Calculated properties

VZrPbNaO6 (space group R3m); DFT (r2SCAN); density: 6.11 g/cm³; energy above competing phases: 131 meV/atom; cohesive energy: 5.66 eV/atom
RuLa3ON4 (space group P4/mbm); r2SCAN+rVV10; density: 7.20 g/cm³; energy above competing phases: 265 meV/atom; cohesive energy: 5.94 eV/atom; states at Fermi level: 0.43 per eV per atom
Mg3VO4 (space group Cmmm); r2SCAN+U; density: 4.10 g/cm³; energy above competing phases: 6 meV/atom
4H(a)-tantalum diselenide; optB86b-vdW; density: 8.57 g/cm³; energy above competing phases: -57 meV/atom; states at Fermi level: 0.87 per eV per atom [lab value: density 8.665 g/cm³ (4Ha)]
In6Te5 (space group R-3m); r2SCAN+rVV10; density: 6.30 g/cm³; energy above competing phases: 67 meV/atom; cohesive energy: 2.91 eV/atom; states at Fermi level: 0.36 per eV per atom
Sr3Ti2SiB6O18 (space group P-1); DFT (r2SCAN); density: 3.76 g/cm³; energy above competing phases: 36 meV/atom; cohesive energy: 6.59 eV/atom
Ni7LiO8 (space group Cmmm); DFT (r2SCAN); density: 6.38 g/cm³; energy above competing phases: -2 meV/atom; cohesive energy: 4.82 eV/atom
BiVO4 (space group Cm); DFT (r2SCAN); density: 6.06 g/cm³; cohesive energy: 5.11 eV/atom [lab value: BiVO4 (pucherite, Pbcn): density 6.63 g/cm³ (calculated from unit cell, X-ray)]
AuCuSi3 (space group Pmma), spin-unpolarized; DFT (r2SCAN); density: 6.34 g/cm³; cohesive energy: 4.21 eV/atom; states at Fermi level: 0.198 per eV per atom
AlZnAsTe (space group R3m); r2SCAN+rVV10; density: 4.85 g/cm³; energy above competing phases: 48 meV/atom; cohesive energy: 3.27 eV/atom
Pt2NiV (space group I4/mmm); DFT (r2SCAN); density: 15.37 g/cm³; cohesive energy: 5.67 eV/atom; states at Fermi level: 0.793 per eV per atom
Hf4CN3 (space group P3m1); DFT (PBEsol); density: 13.70 g/cm³; energy above competing phases: 41 meV/atom; states at Fermi level: 0.31 per eV per atom